WC predicts that WSiC2 [R3m, no. 160] has an electronic DOS in a window of about ±0.2 eV centered on the Fermi energy of 0.400 states/eV per atom and an average electron speed at the Fermi level of 3.377 10⁵ m/s.
PBEsol predicts that the α-Fe(110) surface (5.9 Å slab) (remark: doubtful) has an electronic DOS in a window of about ±0.2 eV centered on the Fermi energy of 1.174 states/eV per atom.